crystal  theory  remark  reaction energy E_rxn, non-interacting separate adsorbates [eV]
Langmuir–Hinshelwood step SiI* + H* → HI* + Si* on Si-terminated tetragonal MoSi2(112)  rev-vdW-DF2  not checked against measurements; the surface itself rearranges  1.23
MoOF* dissociation to MoF* + O* at the (110) surface of molybdenum  optB88-vdW//rev-vdW-DF2  this method puts whole depositions too far uphill  -0.11
the reaction C2H5* → CH3CH* + H* on Al/Co-terminated CoAl(110)  r²SCAN+rVV10//rev-vdW-DF2  not checked against measurements; the slab's lower magnetic state isn't used  -0.55
the reaction SiHCH3* → SiCH3* + H* on W(110)  rev-vdW-DF2  not checked against measurements  -0.43